Calculated properties

Compound & Functional & Result \\
\hline
TiN on 1.8 nm HfO2 and 0.75 nm SiO2, cap plane with 1 Al and 1 Y & our DFT code (LDA) & threshold voltage -0.392 V; channel sheet carrier density 17.2 10¹²/cm²; effective work function (EWF) 3.82 eV; work of separation (WoS) 5.77 J/m^2 \\
HfN on 2.5 nm HfO2 and 0.4 nm SiO2, cap plane with 2 Al, oxygen plane with 2 N & our DFT code (LDA) & threshold voltage 0.181 V; decimal logarithm of the gate-oxide leakage current density -4.74 A/cm²; effective work function (EWF) 4.38 eV; work of separation (WoS) 6.49 J/m^2 \\
WC/HfO₂/SiO₂ (t_HfO₂ = 2.6 nm, t_SiO₂ = 0.7 nm, cap plane: 1 Sc) & our DFT code (PBE) & threshold voltage -0.0998 V; decimal logarithm of the gate-oxide leakage current density -5.48 A/cm²; channel sheet carrier density 11.2 10¹²/cm²; effective work function (EWF) 4.12 eV; work of separation (WoS) 2.86 J/m^2 \\
TiC electrode on a dielectric bilayer of 1.8 nm HfO₂ and 0.74 nm SiO₂ with 1 scandium, 1 nitrogen and 4 platinum atoms in the capping, oxygen and contact planes respectively & our DFT code (LDA) & threshold voltage 1.18 V; channel sheet carrier density 7.44e-09 10¹²/cm²; effective work function (EWF) 5.38 eV; work of separation (WoS) 3.06 J/m^2 \\
MoC/HfO₂ (2.2 nm)/SiO₂ (1 nm) gate stack with 2 Sc in the cap plane and 3 Ta plus 1 Ti in the contact plane & drift-diffusion with the PBEsol/HSE06 barrier & threshold voltage -0.175 V \\
MOS stack (gate TaC, dielectric 2.75 nm HfO₂, IL 0.5 nm SiO₂) with 1 Nb and 3 Ru at the contact plane and 3 N at the O plane & VASP (PBE) & threshold voltage 0.414 V; decimal logarithm of the gate-oxide leakage current density -7.73 A/cm²; channel sheet carrier density 4.16 10¹²/cm²; effective work function (EWF) 4.62 eV \\
MOS structure with NbN gate, 2.5 nm HfO₂ dielectric and 0.4 nm SiO₂ interlayer (3 Sc in the capping plane, 2 N in the O plane) & VASP (PBE) & threshold voltage 0.554 V; decimal logarithm of the gate-oxide leakage current density -6.81 A/cm²; channel sheet carrier density 2.38 10¹²/cm²; effective work function (EWF) 4.75 eV \\